Calculated properties

interstitial O in amorphous In-Zn oxide (In:Zn = 1:3), charge -1, with O bonded to Zn at 1.94 Å, In at 2.14 Å, Zn at 2.27 Å, Zn at 2.28 Å / r2SCAN (remark: a learned potential made the glass; a lower form of another sort isn't counted) / net Bader charge of that oxygen atom: -0.97 e
P* on Al/Sc-terminated Al$_{3}$Sc(111) / rev-vdW-DF2 (remark: this method missed its lab check) / formation energy (reference species: PH$_{3}$(g), H$_{2}$(g)): -1.27 eV
reaction Co(CH3C(O)CHC(CH2)O)(acac)2* → Co(acac)2* + CH3C(O)CHC(CH2)O* on Co/Si-terminated CoSi(100), acac: acetylacetonate / RPBE//rev-vdW-DF2 (remark: the barrier may be too low, as DFT didn't follow the whole path; the barrier may be far too high, as the path may not begin at the reactant's lowest pose) / activation barrier relative to the adsorbed reactant: 0.32 eV
cubic Rh (space group Fm$\bar{3}$m), Cl bound to a monovacancy, chlorine with 12 Rh in its first coordination shell / r2SCAN (remark: not checked against measurements; the small cell strains the interstitial, raising its energy) / E$_{b}$ of interstitial Cl to the vacancy (no ZPE, E$_{b}$ > 0 for attraction): 4.38 eV / vacancy trapping energy of interstitial chlorine with zero-point correction (positive when trapping is favorable): 4.43 eV
NbCl5 adsorbed on amorphous Al2O3 with 7.2 OH per nm², coverage 0.90 per nm², intact / r2SCAN+rVV10 (remark: not checked against measurements; one small patch, and a learned potential made the glass; the surface is metastable, as it has a lower form) / E$_{ads}$ (negative for stable adsorption): -1.99 eV
EtOH adsorbed on α-cristobalite SiO2(101) with 4.9 F per nm², coverage 0.61 per nm², intact / RPBE-D3//r2SCAN+rVV10 (remark: not checked against measurements) / E$_{ads}$ (negative for stable adsorption): -0.37 eV
gas-phase dissociative ionization e⁻ + Ru(MeCp)(NH2) → Ru(NH2) + MeCp⁺ + 2 e⁻ / ωB97M-V//ωB97X-D3(BJ) (remark: not checked against measurements; a ground state's spin is unsure) / thermochemical reaction threshold ΔE(0 K): 12.38 eV
Hf(OEt)4 adsorbed on 4H-SiC(0001), with one OH on each top Si atom, coverage 0.56 per nm², intact / ωB97M-V//r2SCAN+rVV10 (remark: not checked against measurements; an idealized termination; counts from the monomer, though the vapour can be largely dimers; at best metastable, as a reacted form is lower in r2SCAN+rVV10) / E$_{ads}$ (negative for stable adsorption): -1.34 eV
slab model of the tetragonal HfO$_{2}$ (101) surface (P42/nmc, free-standing, 5 cation layers), indexed in a 3.6 × 3.6 × 5.2 Å basis, double-sided H$_{2}$O adsorption, 2 per side per 45 Å² cell / PBEsol on r2SCAN+rVV10 geometries (remark: not checked against measurements) / energy of the uncleaved crystal above the bulk monoclinic phase (space group P21/c): 134.8 meV per cation
bulk solid LaF$_{3}$ (space group P-3c1), etch reaction LaF3(s) + 2 NH3(g) → LaF3(NH3)2(g) / HSE06-D3(BJ)//r2SCAN+rVV10 (remark: only r2SCAN+rVV10 has a lab check's verdict) / energy change of the overall reaction per etched atom: 2.64 eV
gas-phase dissociation TaF5(SMe2)⁻ → TaF5⁻ + Me2S / ωB97M-V//ωB97X-D3(BJ) (remark: not checked against measurements) / ΔE$_{diss}$(0 K): 0.54 eV
isolated neutral Ge–Ru diatomic system, classical trajectories on the repulsive branch of the lowest potential curve found, at the stated c.m. energy / scalar-relativistic PBE0 (remark: not checked against measurements) / momentum-transfer cross section at 100 eV: 4.31 Å² / momentum-transfer cross section at 300 eV: 2.74 Å² / momentum-transfer cross section at 1000 eV: 1.48 Å² / momentum-transfer cross section at 3000 eV: 0.803 Å²
cubic TiC (space group Fm$\bar{3}$m), Mn diffusion via vacancies, substituting for C, as a complex with a vacant C site / optB86b-vdW on r2SCAN geometries (remark: not checked against measurements) / solute–vacancy binding energy (positive = attractive): 0.10 eV
gas-phase reaction GeMe3(NHMe) → GeMe3 + NHMe / a collision-limit estimate on PBE0-D3(BJ) (remark: not checked against measurements) / log10 k$_{∞}$ (s⁻¹), upper bound, 200 °C: -17.1 / log10 k$_{∞}$ (s⁻¹), upper bound, 300 °C: -10.9 / log10 k$_{∞}$ (s⁻¹), upper bound, 400 °C: -6.5
gas-phase dissociative ionization e⁻ + MoF5(NHtBu) → MoF5⁺ + NHtBu + 2 e⁻ / ωB97M-V//ωB97X-D3(BJ) (remark: not checked against measurements) / thermochemical reaction threshold ΔE(0 K): 12.22 eV
InGaZnO$_{4}$ (amorphous, quench rate = 270 K/ps), O atom (neighbours Zn at 1.94 Å (which has 4 O), In at 2.05 Å (5 O), In at 2.06 Å (5 O)), quenched sample no. 2, free of defects / LAK ΔSCF on r2SCAN geometries (remark: not checked against measurements; a learned potential made the glass) / core-electron binding energy shift ΔCEBE of O 1s from the O mean in the defect-free film: -0.80 eV
gas-phase reaction Nb(OEt)5 + H2O → Nb(OH)(OEt)4 + EtOH / CCSD(T)//PBE0-D3(BJ) (remark: not checked against measurements) / reaction enthalpy at 298 K: 14.4 kJ mol⁻¹
charge-compensated Ga/Sc co-doped polar orthorhombic Hf$_{0.5}$Zr$_{0.5}$O$_{2}$ (Pca2_1) with Ga on 6.25% and Sc on 6.25% of cation sites and vacancies on 3.12% of O sites, zero pressure, one Hf$_{14}$Zr$_{14}$Ga$_{2}$Sc$_{2}$O$_{62}$ SQS / r2SCAN+rVV10 (remark: a more distorted form of the stress-free polar phase is lower) / effective CN of Ga: 4.9 / d$_{mean}$(Ga), bond length: 1.963 Å / effective CN of Hf: 6.5 / d$_{mean}$(Hf), bond length: 2.120 Å / effective CN of Zr: 6.5 / d$_{mean}$(Zr), bond length: 2.133 Å
bare CoSi2(111), ending in a Si-Co-Si trilayer, surface Si atom (bonded to 3 Co and 3 Si, and to N of the adsorbate; 0.1 Å below the adsorbate-free surface's top heavy atom) beside intact adsorbed aniline, coverage 0.91 per nm² / r2SCAN on r2SCAN+rVV10 geometries / Bader charge on Si in the ground state: 0.83 e / Bader charge on Si in the core-hole state, including the charge of the hole: -0.05 e
borophosphosilicate glass with three B and two P to 14 Si (modelled as Si28B6P4O75), one NO molecule, at one cell's bottleneck, in a ring of 5 Si, 1 B, 1 P and 7 O atoms, centred 2.21 Å from the nearest atom of the undisturbed glass, closest contact N to B 2.52 Å / r2SCAN+rVV10 (remark: the glass is a bond-switching model; the search can miss sites where the gas takes an electron or reacts) / length of the diffusive jump over the energy barrier: 3.1 Å / max net atomic shift over the hop (glass atoms only): 0.4 Å / single-jump E$_{a}$ from the less stable side (coarser settings): 0.01 eV / activation energy for that single hop out of the deeper well (coarser computational settings): 0.67 eV
gas-phase HfClBr$_{3}$ fragmenting into HfBr$_{3}$ and atomic chlorine / r2SCAN-D4//ωB97X-D3(BJ) (remark: not checked against measurements) / dissociation energy at 0 K: 5.24 eV
rutile-structured TiO$_{2}$ with 2 aluminum substituted for titanium and 1 missing oxygen atom per 8 formula units, SnO$_{2}$-clamped (101) epitaxial film, most stable arrangement identified, space group P1, ideal rutile axis convention, fixed-strain monodomain values at 0 K / PBEsol (remark: the same calculation in r2SCAN+rVV10 missed its lab check; the cell is polar, so this may be a frozen ferroelectric's response; r2SCAN+rVV10 missed a lab check of how strain shifts anatase's soft mode; undoped rutile TiO2 comes out much too soft) / induced polarization along the film normal at E = 1 MV/cm (softer bias polarity): 7.43 μC cm⁻² / energy density ∫E dP on charging to 1 MV/cm in the softer of the two out-of-plane directions: 3.95 J/cm³
(Ca, Hf)-codoped w-AlN with Ca on 16.7% and Hf on 16.7% of cation sites, (0001) film, equibiaxial strain -3%, one SQS realization, cell contents Al$_{32}$Ca$_{8}$Hf$_{8}$N$_{48}$ / r2SCAN+rVV10 / effective CN of Al: 3.9 / d$_{mean}$(Al), bond length: 1.890 Å / effective CN of Ca: 4.0 / d$_{mean}$(Ca), bond length: 2.253 Å / effective CN of Hf: 4.0 / d$_{mean}$(Hf), bond length: 2.030 Å
H/Si(001)-(2×1), reaction Si3H8(g) + H* → SiH3* + Si2H6(g) (exchange with a surface group; the molecule's Si atom gives one of its own H atoms to the leaving group, and takes the surface's) at a surface Ge atom next to Si, 2.36 nm² supercell / transition-state theory on RPBE//r2SCAN+rVV10 (remark: not checked against measurements) / decadic logarithm of the rate per available site in 1/s, from the gas phase over the barrier, at 1 Torr and 400 °C: -15.2 / decadic logarithm of the rate per available site in 1/s, from the gas phase over the barrier, at 1 Torr and 600 °C: -11.4 / decadic logarithm of the rate per available site in 1/s, from the gas phase over the barrier, at 1 Torr and 800 °C: -9.0 / decadic logarithm of the rate per available site in 1/s, from the gas phase over the barrier, at 1 Torr and 1000 °C: -7.3
bond scission in MoI$_{2}$* yielding MoI* + I* on hexagonal MoSi$_{2}$(10$\bar{1}$1) terminated by Si atoms / rev-vdW-DF2 (remark: the surface itself rearranges) / breaking Mo-I bond distance at the TS: 3.02 Å / rigid-slab imaginary frequency at the first-order saddle point, given as a positive number: 16 1/cm / net Bader charge of the adsorbate at the transition state: -0.23 e / ZPE difference between transition state and initial state: -0.01 eV
clean (001) face of TiSi$_{2}$ in the C54 structure, surface Ti atom (bonded to 8 Si, and to O of the adsorbate; level with the adsorbate-free surface's top heavy atom; one of 2 alike) beside intact adsorbed acetic acid, surface coverage 0.64 nm⁻² / PBEsol ΔSCF on r2SCAN+rVV10 geometries (remark: its lab check passed, but had no case like this; the thin slab distorts; the surface is metastable, as it has a lower form) / ΔE$_{B}$(Ti 2p3/2) relative to the substrate line: 0.51 eV
sinoite (Si$_{2}$N$_{2}$O), Si-site Sn ($\mathrm{Sn_{Si}}$), charge -1, spin 1/2, about C1 symmetry, nucleus: N with 2 Si at 1.68 to 1.69 Å and 1 Sn at 2.05 Å, 2.05 Å from the atom with the most spin / r2SCAN on HSE06 geometries (remark: this charge is never the stable one; in a test radical the isotropic part was over 25% off the all-electron value) / isotropic hyperfine parameter A$_{iso}$ of ¹⁴N: 21.3 MHz / ¹⁴N anisotropic hyperfine constant b (A∥ = a + 2b): 2.45 MHz
SiMe3(NHSiMe3) adsorbed on bare monoclinic WO3(001), coverage 0.92 × 10¹⁴ cm⁻², molecular state / rev-vdW-DF2//r2SCAN+rVV10 (remark: not checked against measurements; the gap nearly closes, so it's sensitive to the cell and method; at best metastable, as a reacted form is lower in r2SCAN+rVV10) / E$_{ads}$ (negative for stable adsorption): -0.81 eV
lanthanum interstitial in amorphous Si$_{3}$N$_{4}$, ensemble mean over amorphous models, lowest-energy site in each / r2SCAN+rVV10 on r2SCAN geometries (remark: not checked against measurements; a learned potential made the glass; the guest binds to a flaw of the glass in some cells; a charge between them is left out, as it didn't stay on the guest) / E(3+/+) - E$_{VBM}$: 0.94 eV
amorphous In-Ga-Zn oxide (In:Ga:Zn = 1:1:2), Zn atom (bonded to 3 O; to 4 O without the defect; 3.28 Å from the defect) at interstitial H (charge -1; as a hydroxyl; nearest metals Ga at 2.5 Å, Zn at 2.8 Å, In at 2.9 Å, Ga at 3.0 Å and Zn at 3.3 Å) / r2SCAN (remark: not checked against measurements; a learned potential made the glass; metals trap two of the electrons, and in HSE06 such forms are almost never as stable as charge +1; includes a lasting rearrangement of the glass; without the cell's charged background, about 0.2 eV higher per unit of positive charge; with the core hole its sign may differ) / initial-state contribution to the Zn 1s binding energy shift from the average over Zn atoms in the defect-free film: 0.54 eV / ΔE$_{B}$(Zn 1s, initial state) with respect to the same site in the defect-free cell: 1.13 eV
amorphous In-Ga-Zn oxide (In:Ga:Zn = 3:1:1), O atom (bonded to 2 In and 2 Zn; 2.82 Å from the defect) at an O vacancy (charge +2; the missing O was bonded to 1 In and 2 Ga; nearest metals Ga at 2.0 Å, In at 2.1 Å, Ga at 2.3 Å, Zn at 2.7 Å and In at 3.4 Å) / LAK on r2SCAN geometries (remark: such values missed their lab check; a learned potential made the glass; the sign means little, as η is near 1) / electric quadrupole coupling constant C_Q of the O-17 nucleus: 2.89 MHz
coincidence interface of Ir(111) with Al-terminated α-Al2O3(0001), 3:1 supercell match, relative rotation 30°, with the strain (-1.1% and -1.1%) applied to Al$_{2}$O$_{3}$ / r2SCAN+rVV10 (remark: the same calculation in r2SCAN missed its lab check; an idealized interface) / W$_{adh}$: 1.76 J/m²